DFT results

## bare Mo(110), loss peak (mostly the antisymmetric C-H stretch of CH3 bonded to Si) in the infrared difference spectrum (after less before, reacting groups only, field normal to the surface, 20 cm-1 line width) of the step F* + SiMe3* → SiMe3F (earlier: SiMe3F dissociates at its bond to F), 1.1 nm² cell
r²SCAN+rVV10 results
remark: such values missed their lab check in r2SCAN+rVV10; the product may have lower forms
harmonic frequency ω: 3084 1/cm

## hydroxylated α-cristobalite SiO₂(101) (single silanols, 4.9 OH/nm²), gain peak (mostly the O-H stretch of weakly hydrogen-bonded OH bonded to Hf and Si) in the infrared difference spectrum (after less before, reacting groups only, field normal to the surface, 20 cm-1 line width) of the step Ta-O-H* + HfCl4 → Ta-O-HfCl3* + HCl (earlier: TaCl5 binds at O-H and loses Cl as HCl, then H2O replaces the grafted group's Cl with OH, releasing HCl (four times)), 1.6 nm² surface cell
r²SCAN+rVV10 results
remark: such values missed their lab check in r2SCAN+rVV10; the product may have lower forms
harmonic frequency ω: 3568 1/cm

## HZO [No. 7], N_{O}-Y_{Hf} pair, polar orthorhombic phase, Hf and Zr in alternate (001) planes, charge +2, at a 3-fold site of O, C1 symmetry, local vibrational mode: the only one
PBEsol at r²SCAN's lattice results
remark: its lab check passed, but had no case like this
harmonic frequency ω: 938 1/cm

## C-type yttrium oxide, F_{O}-Si_{Y} pair, charge 0, C1 symmetry, local vibrational mode: the 3rd highest of 3
RPBE at r²SCAN's lattice results
remark: its lab check passed, but had no case like this
harmonic frequency ω: 686 1/cm

## hydroxylated monoclinic HfO2(-111), with 2.3 terminal OH and 2.3 bridging OH per nm², band of the antisymmetric Ru-C stretch of CH bonded to two C and Ru (one mode per cell) at the reacting site after the step O-H* + Ru(EtCp)(dmpd) → O-Ru(EtCp)* + Hdmpd (dmpd = 2,4-dimethylpentadienyl), 1.3 nm² cell
DFT-PBEsol results
remark: such values missed their lab check in r2SCAN+rVV10; the product may have lower forms
harmonic frequency ω: 472 1/cm

## cubic indium phosphide [No. 216], P_{In}-V_{In} pair, charge -1, Cs symmetry, local vibrational mode: the highest of 10 found about its light atoms, mainly a stretch of P-P
HSE06 at r²SCAN's lattice results
remark: further local modes may be missing
ω_harm (64-site cell, 1 k-point): 428 1/cm

## Ru(0001), with a quarter layer of O in hcp hollows (2×2), band of the skeletal bend at N bonded to two C and two Ru (mixed with the rock of CH3 bonded to N; symmetric Ru-N stretch of N bonded to two C and two Ru; the highest in wavenumber of 3 such; one mode per cell) at the reacting site after the step Ti(NMe2)4 → Ti(NMe2)3* + NMe2*, 1.0 nm² cell
DFT-PBEsol results
remark: such values missed their lab check in r2SCAN+rVV10; the product may have lower forms
harmonic frequency ω: 511 1/cm

## H-passivated Si(111) surface with one H bonded to each top-layer Si, band of the C-C stretch of CH3 bonded to C (mixed with the rock of CH3 bonded to C; the higher in wavenumber of 2 such; 3 modes per cell) at the reacting site after the step Si-H* + Hf(NEtMe)4 → Si-Hf(NEtMe)3* + HNEtMe, 1.2 nm² surface cell
r²SCAN+rVV10 results
remark: the product may have lower forms
intensity-weighted centroid of the harmonic frequencies: 1071 1/cm

## hexagonal La2O3 [P-3m1], Al on La's site next to Hf on La's site, charge +1, C1 but nearly Cs symmetry, local vibrational mode: the 3rd highest of 5
RPBE at r²SCAN's lattice results
remark: its lab check passed, but had no case like this
harmonic frequency ω: 618 1/cm

## β-phase Si₃N₄ (0001) surface with areal densities of 6.0 NH₂/nm² and 6.0 NH/nm², band of the symmetric N-H stretch of weakly hydrogen-bonded NH2 bonded to Si (one mode per cell) at the reacting site after the step N-H* + Hf(NEtMe)4 → N-Hf(NEtMe)3* + HNEtMe, 1.5 nm² surface cell
r²SCAN+rVV10 results
remark: such values missed their lab check in r2SCAN+rVV10; the product may have lower forms
harmonic frequency ω: 3503 1/cm
harmonic frequency ω of the deuterated analog (D for H): 2533 1/cm

## AlN(10-10), with one OH on each top Al and one H on each top N, band of the Al-O stretch of OH bonded to Al (mixed with the bend of OH bonded to Al; 3 modes per cell) at the reacting site before the step O-H* + SiMe3(NMe2) → O-SiMe3* + HNMe2, 0.9 nm² cell
rev-vdW-DF2 results
intensity-weighted centroid of the harmonic frequencies: 757 1/cm

## 2H-tungsten diselenide, V_{Se}-Hᵢ pair, 2H polytype, at the measured lattice, charge 0, Cs symmetry, local vibrational mode: the 3rd highest of 3, a bend or wag of H across its bonds to W and W
RPBE results
harmonic frequency ω: 339 1/cm

## cuprite (cuprous oxide), Cl_{O}-N_{O} pair, charge 0, Cs symmetry, local vibrational mode: the highest of 2 found about its light atoms
RPBE at r²SCAN's lattice results
remark: its lab check passed, but had no case like this; the structure may be metastable in r2SCAN
harmonic frequency ω: 696 1/cm

## 2H-MoS2 [P63/mmc], N on S's site next to a vacancy of S, 2H polytype, at the measured lattice, charge 0, Cs but nearly C3v symmetry, local vibrational mode: the 2nd highest of 3
DFT-r2SCAN results
harmonic frequency ω: 686 1/cm
harmonic wavenumber after ¹⁴N → ¹⁵N isotopic substitution at the defect N atom: 665 1/cm

## otherwise H-terminated Ge(110), band of the antisymmetric Ge-B stretch of BH2 bonded to two Ge (mixed with the motion of the slab's own bonds; one mode per cell) at the reacting site after the step B2H6(g) → BH3* + BH3(g) (at two bonded surface atoms (bare Ge and bare Ge)), 1.4 nm² surface cell
r²SCAN+rVV10 results
remark: the product may have lower forms
harmonic frequency ω: 308 1/cm
harmonic frequency ω of the deuterated analog (D for H): 288 1/cm

## monoclinic ZrO2 [P21/c], C on O's site next to Ca on Zr's site, charge +4, at a 3-fold site of O, C1 symmetry, local vibrational mode: the highest of 4
RPBE at r²SCAN's lattice results
remark: its lab check passed, but had no case like this
harmonic frequency ω: 1505 1/cm